Calculated properties

amorphous InGaZnO4 of low density (5.53 g/cm³), Zn atom (bonded to 4 O; 2.50 Å from the defect) at interstitial H (charge -1; as a hydroxyl; nearest metals Zn at 2.4 Å, Zn at 2.5 Å, Zn at 2.6 Å, In at 3.3 Å and Ga at 3.4 Å) | r²SCAN (remark: such values missed their lab check; a learned potential made the glass; it may ionize in a larger cell; metals trap two of the electrons, and in HSE06 such forms are almost never as stable as charge +1; includes a lasting rearrangement of the glass) | nuclear quadrupole coupling constant C_Q of ⁶⁷Zn 22.1 MHz | quadrupole asymmetry parameter η 0.38